{"compound": "Ru4U3P4", "space_group": "Immm", "method": "r2SCAN meta-GGA", "absorption length at 30.4 nm (TDDFT) [nm]": 17.5, "absorption length at 58.4 nm (TDDFT) [nm]": 7.4, "30.4 nm reflectivity calculated with time-dependent DFT [%]": 1.61, "58.4 nm reflectivity calculated with time-dependent DFT [%]": 17.5}
{"compound": "Er2CTe", "space_group": "P63/mmc", "method": "r²SCAN+rVV10", "bulk modulus B0 [GPa]": 101}
{"compound": "CdMg3Se4", "space_group": "P-43m", "method": "r2SCAN meta-GGA", "high-frequency dielectric constant ε∞ (r2SCAN)": 4.69}
{"compound": "TlNaS2", "space_group": "R-3m", "method": "r²SCANh", "theoretical band-gap energy [eV]": 1.60}
{"compound": "Y3BCl3", "space_group": "I4132", "method": "r²SCAN+rVV10", "magnetization M [μB/atom]": 0.00}
{"compound": "Sc4V2O9", "space_group": "P-3c1", "method": "r2SCAN meta-GGA", "volume [Å³ per atom]": 11.2}
{"compound": "stannite-type SnHgCu2S4", "method": "r²SCAN+rVV10", "heat of formation [eV per atom]": -0.39}
{"compound": "Ca3ScPd4", "space_group": "Pmmm", "method": "r2SCAN meta-GGA", "magnetization M [μB/atom]": 0.00}
{"compound": "Cs2Te3", "space_group": "Cmc21", "method": "strained cells' stresses (r²SCAN+rVV10)", "longitudinal elastic constant supplied to AMSET [GPa]": 24}
{"compound": "Ti4O5", "space_group": "P4/n", "system": "double counting: following, bands: r2scan, kelvin: 600, wavelength: 5000", "method": "r²SCAN+DMFT at 600 K with no U on the anions", "PM-phase bandgap Eg in the DMFT calculation of optical spectra [eV]": 0.0, "DMFT-calculated reflectivity R at λ = 5000 nm [%]": 87, "optical absorption coefficient α at λ = 5000 nm (DMFT) [per μm]": 28.7, "optical spectral weight ratio SW_DMFT/SW_band (0.5 eV cutoff) [%]": 91, "DMFT solar absorptance of a flat surface [%]": 31.7, "visible light transmittance of a 10 nm metal film (DMFT) [%]": 56}
{"compound": "La2GeP", "space_group": "Cmcm", "method": "r2SCAN meta-GGA", "bulk modulus B0 [GPa]": 70}
{"compound": "InMg2N", "space_group": "P63/mmc", "method": "HSE06 hybrid DFT", "κ-weighted median phonon MFP (HSE06, BTE, 300 K) [nm]": 11.7, "τ_4ph⁻¹/τ_tot⁻¹ for heat-carrying phonons at T = 300 K (HSE06, Boltzmann equation) [%]": 11.7}